a shorted capacitor of polar (Pca21) HfO2 (001) between LaO-ended LaNiO3(001) electrodes (8 cation planes thick, cubic perovskite LaNiO3 strained to fit the film, abrupt single-domain model, polarization counted from cubic fluorite) was studied in r2SCAN+rVV10 (remark: this method missed its lab check; the electrode is strained by up to 6.6%; an electrode reconstructed; includes any change in the interface's bonding), where its change in electron Schottky barrier height on polarization reversal (P away from minus toward the electrode) equals 0.30 eV, its change in electron Schottky barrier height on polarization reversal, scaled to a thick film (P away from minus toward the electrode) equals 0.32 eV and its λ_eff equals 0.026 Å.
Within PBEsol with a finer k-mesh on r2SCAN+rVV10 geometries, a shorted capacitor of polar (Pca21) ZrO2 (001) between Pt(111) electrodes (8 cation planes thick, fcc Pt strained to fit the film, abrupt single-domain model, polarization counted from cubic fluorite) (remark: the same calculation in r2SCAN+rVV10 missed its lab check; the electrode is strained by up to 5.3%; an electrode reconstructed; includes any change in the interface's bonding) is found to have a change in electron Schottky barrier height on polarization reversal (P away from minus toward the electrode) of -0.08 eV.
a ferroelectric Pca2_1 HfO2(001) film sandwiched between Ta-terminated TaC(111) electrodes under short-circuit conditions (8 cation layers, rock-salt TaC strained to match the film, abrupt interfaces, single domain, polarization referenced to cubic fluorite) was studied in PBEsol with a finer k-mesh on r2SCAN+rVV10 geometries (remark: the same calculation in r2SCAN+rVV10 missed its lab check; includes any change in the interface's bonding), where its change in electron Schottky barrier height on polarization reversal (P away from minus toward the electrode) equals -0.56 eV.
a shorted FeCAP made of (001)-oriented Pca21 Hf0.5Zr0.5O2 and Mo(110) electrodes (8 cation planes thick, ordered alloy, bcc Mo strained to fit the film, abrupt single-domain model, polarization counted from cubic fluorite, with Y in place of all the outermost cations and 1/2 O removed for each outermost cation at its top interface, at the bottom electrode) was studied in PBEsol on r2SCAN+rVV10 geometries (remark: the same calculation in r2SCAN+rVV10 missed its lab check; includes any change in the interface's bonding), where its change in electron Schottky barrier height on polarization reversal (P away from minus toward the electrode) equals 0.14 eV.
Within PBEsol with a finer k-mesh on r2SCAN+rVV10 geometries, a shorted capacitor of wurtzite Al0.67Sc0.33N (0001) on Ti-ended TiN(111) and under Al(111) (8 cation planes thick, ordered alloy with zigzag chains of the rarer cation, rock-salt TiN and fcc Al strained to fit the film, abrupt single-domain model, at the bottom electrode) (remark: the same calculation in r2SCAN+rVV10 missed its lab check; the bottom electrode is strained by up to 5.6%; an electrode reconstructed; includes any change in the interface's bonding) is found to have a change in electron Schottky barrier height on polarization reversal (P away from minus toward the electrode) of -1.10 eV.
a shorted MIM structure with VN(001) plates and a (001)-oriented P4mm BaTiO3 insulator (17 cation planes thick, ending in BaO, rock-salt VN strained to fit the film, abrupt single-domain model) was studied in RPBE on r2SCAN+rVV10 geometries (remark: the same calculation in r2SCAN+rVV10 missed its lab check; carriers spilled into the film in r2SCAN+rVV10, so barriers and fields reflect a pinned band edge, not the interface; includes any change in the interface's bonding), where its change in electron Schottky barrier height on polarization reversal (P away from minus toward the electrode) equals -0.47 eV.
Within RPBE on r2SCAN+rVV10 geometries, the Mo(110)/w-Al0.67Sc0.33N(0001)/Mo(110) capacitor in short circuit (film thickness: 10 cation planes, alloy order: zigzag minority-cation chains, electrodes: bcc Mo strained to the film, interfaces: abrupt, single domain) (remark: the same calculation in r2SCAN+rVV10 missed its lab check; includes any change in the interface's bonding) is found to have a change in electron Schottky barrier height on polarization reversal (P away from minus toward the electrode) of -0.38 eV.
a ferroelectric Pca2_1 Hf0.5Zr0.5O2(001) film sandwiched between Ti-terminated TiN(111) electrodes under short-circuit conditions (8 cation planes thick, ordered alloy, rock-salt TiN strained to fit the film, abrupt single-domain model, polarization counted from cubic fluorite, with Ti in place of all the outermost cations at its top interface, at the bottom electrode) was studied in LDA on r2SCAN+rVV10 geometries (remark: the same calculation in r2SCAN+rVV10 missed its lab check; sensitive to spin; includes any change in the interface's bonding), where its change in electron Schottky barrier height on polarization reversal (P away from minus toward the electrode) equals 0.36 eV.
a shorted capacitor of tetragonal (P4mm) PbTiO3 (001) between TiN(001) electrodes (16 cation planes thick, ending in TiO2 below and PbO above, rock-salt TiN strained to fit the film, abrupt single-domain model, at the top electrode) was studied in RPBE on r2SCAN+rVV10 geometries (remark: the same calculation in r2SCAN+rVV10 missed its lab check; the electrode is strained by up to 8.1%; sensitive to the k-mesh; carriers spilled into the film in r2SCAN+rVV10, so barriers and fields reflect a pinned band edge, not the interface; includes any change in the interface's bonding), where its change in electron Schottky barrier height on polarization reversal (P away from minus toward the electrode) equals 0.12 eV.
Within r2SCAN+rVV10, a shorted SrIrO3(001)/PbZr0.5Ti0.5O3(001)/SrIrO3(001) MFM stack (tetragonal P4mm ferroelectric, IrO2 electrode termination) (17 cation planes thick, ending in PbO, ordered alloy, cubic perovskite SrIrO3 strained to fit the film, abrupt single-domain model) (remark: this method missed its lab check; sensitive to spin; includes any change in the interface's bonding) is found to have a change in electron Schottky barrier height on polarization reversal (P away from minus toward the electrode) of 1.21 eV, a change in electron Schottky barrier height on polarization reversal, scaled to a thick film (P away from minus toward the electrode) of 1.37 eV and a λ_eff of 0.072 Å.
Within PBEsol on r2SCAN+rVV10 geometries, a (001)-oriented ferroelectric PbTiO3 film (P4mm) sandwiched between short-circuited iridium-terminated IrAl(001) electrodes (16 cation planes thick, ending in TiO2 below and PbO above, CsCl-type IrAl strained to fit the film, abrupt single-domain model, at the top electrode) (remark: the same calculation in r2SCAN+rVV10 missed its lab check; the electrode is strained by up to 8.3%; carriers spilled into the film in r2SCAN+rVV10, so barriers and fields reflect a pinned band edge, not the interface; includes any change in the interface's bonding) is found to have a change in electron Schottky barrier height on polarization reversal (P away from minus toward the electrode) of -0.05 eV.
a ferroelectric Pca2_1 ZrO2(001) film sandwiched between Hf-terminated HfN(111) electrodes under short-circuit conditions (8 cation layers, rock-salt HfN strained to match the film, abrupt interfaces, single domain, polarization referenced to cubic fluorite) was studied in LDA on r2SCAN+rVV10 geometries (remark: the same calculation in r2SCAN+rVV10 missed its lab check; a band edge is near the Fermi level in r2SCAN+rVV10, so carriers may spill into the film; includes any change in the interface's bonding), where its change in electron Schottky barrier height on polarization reversal (P away from minus toward the electrode) equals 0.56 eV.
a shorted capacitor of wurtzite Al0.67Sc0.33N (0001) between Cu(111) electrodes (8 cation planes thick, ordered alloy with zigzag chains of the rarer cation, fcc Cu strained to fit the film, abrupt single-domain model) was studied in LDA on r2SCAN+rVV10 geometries (remark: the same calculation in r2SCAN+rVV10 missed its lab check; includes any change in the interface's bonding), where its change in electron Schottky barrier height on polarization reversal (P away from minus toward the electrode) equals 0.29 eV.
a shorted capacitor of wurtzite Al0.67Sc0.33N (0001) between Ru-ended RuAl(001) electrodes (8 cation planes thick, ordered alloy with zigzag chains of the rarer cation, CsCl-type RuAl strained to fit the film, abrupt single-domain model) was studied in PBEsol on r2SCAN+rVV10 geometries (remark: the same calculation in r2SCAN+rVV10 missed its lab check; the electrode is strained by up to 5.5%; includes any change in the interface's bonding), where its change in electron Schottky barrier height on polarization reversal (P away from minus toward the electrode) equals 0.56 eV.
Within spin-polarized r2SCAN+rVV10 on geometries relaxed without spin, a ferroelectric Pca2_1 HfO2(001) film sandwiched between O-terminated IrO2(100) electrodes under short-circuit conditions (8 cation planes thick, rutile IrO2 strained to fit the film, abrupt single-domain model, polarization counted from cubic fluorite) (remark: the same calculation in r2SCAN+rVV10 missed its lab check; the electrode is strained by up to 5.1%; includes any change in the interface's bonding) is found to have a change in electron Schottky barrier height on polarization reversal (P away from minus toward the electrode) of 1.92 eV.
a shorted FeCAP made of (001)-oriented Pca21 Hf0.5Zr0.5O2 and Ru(0001) electrodes (8 cation monolayers, chemically ordered, hcp Ru epitaxially strained to the ferroelectric, atomically sharp interfaces, monodomain, P referenced to the Fm-3m fluorite phase) was studied in PBEsol with a finer k-mesh on r2SCAN+rVV10 geometries (remark: the same calculation in r2SCAN+rVV10 missed its lab check; the electrode is strained by up to 5.9%; includes any change in the interface's bonding), where its change in electron Schottky barrier height on polarization reversal (P away from minus toward the electrode) equals -0.19 eV.
Within PBEsol with a finer k-mesh on r2SCAN+rVV10 geometries, a shorted SrRuO3(001)/BaTiO3(001)/SrRuO3(001) MFM stack (tetragonal P4mm ferroelectric, SrO electrode termination) (t_FE = 13 cation layers, TiO2-terminated, cubic perovskite SrRuO3 strained to the FE lattice, sharp interfaces, single domain) (remark: the same calculation in r2SCAN+rVV10 missed its lab check; a band edge may be pinned at the Fermi level; includes any change in the interface's bonding) is found to have a change in electron Schottky barrier height on polarization reversal (P away from minus toward the electrode) of 0.50 eV.
(0001)-oriented wurtzite Al0.75Y0.25N between short-circuited nitrogen-terminated TaN(111) electrodes (monodomain ordered-alloy ferroelectric (zigzag minority-cation chains) 8 cation layers thick, B1 TaN constrained to its in-plane lattice, abrupt interfaces) was studied in PBEsol with a finer k-mesh on r2SCAN+rVV10 geometries (remark: the same calculation in r2SCAN+rVV10 missed its lab check; the electrode is strained by up to 7.8%; an electrode reconstructed; includes any change in the interface's bonding), where its change in electron Schottky barrier height on polarization reversal (P away from minus toward the electrode) equals -0.25 eV.
Within RPBE on r2SCAN+rVV10 geometries, a shorted capacitor of wurtzite Al0.67Sc0.33N (0001) between Pt(111) electrodes (8 cation planes thick, ordered alloy with zigzag chains of the rarer cation, fcc Pt strained to fit the film, abrupt single-domain model, with 1/3 N removed and 1/3 O added for each outermost cation at its top interface, at the bottom electrode) (remark: the same calculation in r2SCAN+rVV10 missed its lab check; includes any change in the interface's bonding) is found to have a change in electron Schottky barrier height on polarization reversal (P away from minus toward the electrode) of -0.38 eV.
Within TASK on r2SCAN+rVV10 geometries, a shorted FeCAP made of (001)-oriented Pca21 Hf0.5Zr0.5O2 and W(110) electrodes (8 cation planes thick, ordered alloy, bcc W strained to fit the film, abrupt single-domain model, polarization counted from cubic fluorite, with 1/2 O removed for each outermost cation at its top interface, at the bottom electrode) (remark: the same calculation in r2SCAN+rVV10 missed its lab check; includes any change in the interface's bonding) is found to have a change in electron Schottky barrier height on polarization reversal (P away from minus toward the electrode) of -0.45 eV.
Within r2SCAN+rVV10, a polar tetragonal (P4mm) BaTiO3(001) slab between the (001) faces of two short-circuited silver electrodes (17 cation planes thick, ending in BaO, fcc Ag strained to fit the film, abrupt single-domain model) (remark: this method missed its lab check; sensitive to the k-mesh; includes any change in the interface's bonding) is found to have a change in electron Schottky barrier height on polarization reversal (P away from minus toward the electrode) of 0.76 eV, a change in electron Schottky barrier height on polarization reversal, scaled to a thick film (P away from minus toward the electrode) of 1.19 eV and a λ_eff of 0.154 Å.
a polar tetragonal (P4mm) PbTiO3(001) slab between the (001) faces of two short-circuited platinum electrodes (17 cation planes thick, ending in PbO, fcc Pt strained to fit the film, abrupt single-domain model, with La in place of all the outermost cations at its top interface, at the bottom electrode) was studied in LDA on r2SCAN+rVV10 geometries (remark: the same calculation in r2SCAN+rVV10 missed its lab check; carriers spilled into the film in r2SCAN+rVV10, so barriers and fields reflect a pinned band edge, not the interface; a band edge is near the Fermi level in r2SCAN+rVV10, so carriers may spill into the film; includes any change in the interface's bonding), where its change in electron Schottky barrier height on polarization reversal (P away from minus toward the electrode) equals 0.19 eV.
Within RPBE on r2SCAN+rVV10 geometries, a shorted capacitor of wurtzite Ga0.67Sc0.33N (0001) between N-ended WN(0001) electrodes (8 cation planes thick, ordered alloy with zigzag chains of the rarer cation, NiAs-type WN strained to fit the film, abrupt single-domain model) (remark: the same calculation in r2SCAN+rVV10 missed its lab check; an electrode reconstructed; includes any change in the interface's bonding) is found to have a change in electron Schottky barrier height on polarization reversal (P away from minus toward the electrode) of 0.46 eV.
Within RPBE on r2SCAN+rVV10 geometries, a shorted capacitor of wurtzite Al0.67Sc0.33N (0001) on Pt(111) and under Ti-ended TiN(111) (8 cation planes thick, ordered alloy with zigzag chains of the rarer cation, fcc Pt and rock-salt TiN strained to fit the film, abrupt single-domain model, at the bottom electrode) (remark: the same calculation in r2SCAN+rVV10 missed its lab check; the top electrode is strained by up to 5.6%; includes any change in the interface's bonding) is found to have a change in electron Schottky barrier height on polarization reversal (P away from minus toward the electrode) of -0.36 eV.